monoclinic HfO2, Al incorporated on the Hf sublattice adjacent to F in an interstitial position, charge -1, spin 1/2, about C1 symmetry, nucleus: F with 3 Hf at 2.12 to 2.66 Å and 3 O at 2.36 to 2.42 Å, part of the defect, 2.36 Å from the atom with the most spin; DD-PBE0 on HSE06 geometries (remark: this charge is never the stable one); isotropic ¹⁹F hyperfine coupling a -7.78 MHz; axial ¹⁹F hyperfine coupling b (A∥ = a + 2b) 3.05 MHz; net spin on the atom (in its Voronoi cell) 0.000 electrons
low quartz (SiO2), As incorporated on the Si sublattice adjacent to F in an interstitial position, charge -1, spin 1/2, about C1 symmetry, nucleus: F with 1 As at 1.84 Å, part of the defect, 1.84 Å from the atom with the most spin; DD-PBE0 on HSE06 geometries (remark: this charge is never the stable one); isotropic ¹⁹F hyperfine coupling a 324 MHz; axial ¹⁹F hyperfine coupling b (A∥ = a + 2b) 163 MHz; net spin on the atom (in its Voronoi cell) 0.083 electrons
4H-SiC [P63mc], F incorporated on the C sublattice adjacent to N incorporated on the C sublattice, 4H polytype, charge +1, spin 1/2, on the hexagonal site of C and the quasi-cubic site of C, about C1 symmetry, nucleus: F with 1 Si at 1.61 Å, part of the defect, 2.24 Å from the atom with the most spin; PBEsol on HSE06 geometries (remark: this charge is never the stable one; in a test radical the isotropic part was over 25% off the all-electron value); isotropic ¹⁹F hyperfine coupling a 162 MHz; axial ¹⁹F hyperfine coupling b (A∥ = a + 2b) 38.6 MHz